compound, system, method, remark, Hirshfeld moment of Pd [μB], net spin moment [μB]
single Pd atom on freestanding 1T-HfS2 monolayer with two S vacancies at nearest sites on opposite faces, at the transition state for passing through, r2SCAN+rVV10, the spin state depends on the k-mesh, 0.00, 0